Rh2CrSn (I4/mmm); r2SCAN; density 10.33 g/cm³; energy above competing phases -95 meV/atom; cohesive energy 4.82 eV/atom; states at Fermi level 0.53 per eV per atom
Sc3In5TaO14 (P321); PBEsol; density 6.19 g/cm³; energy above competing phases 282 meV/atom; states at Fermi level 0.04 per eV per atom
Sc2InS (R-3m); r2SCAN; density 4.70 g/cm³; energy above competing phases 22 meV/atom; states at Fermi level 0.50 per eV per atom
Tm5Ir19P12 (P-62m); r2SCAN; density 14.94 g/cm³; energy above competing phases 2 meV/atom; states at Fermi level 0.35 per eV per atom
ZrVO4 (P2/c); r2SCAN+U; density 5.48 g/cm³; energy above competing phases 5 meV/atom
AgFe2GaTe4 (I-42m); r2SCAN+rVV10; density 5.77 g/cm³; energy above competing phases 83 meV/atom; cohesive energy 3.38 eV/atom
Tl2HgSnS4 (I-42m); r2SCAN; density 6.74 g/cm³; energy above competing phases 16 meV/atom; cohesive energy 2.89 eV/atom; vs expt.: density 6.876 g/cm³ (tetragonal, calculated from X-ray cell)
BiInS (C2/m); vdW-DF3-opt2; density 6.71 g/cm³; energy above competing phases 52 meV/atom